Simulation summary

According to DFT (r2SCAN), Ti₃NiRh₂Ga₃ [P6̄2m, No. 189] has a R(450 nm) of 57 %, a R(550 nm) of 55 %, a R(633 nm) of 55 % and a R(650 nm) of 54 %. According to DFT (r2SCAN), HfMo₃Mn₈ [P3m1, No. 156] has a resistivity–mean free path product along the worst axis of 50.0 ×10⁻¹⁶ Ω m².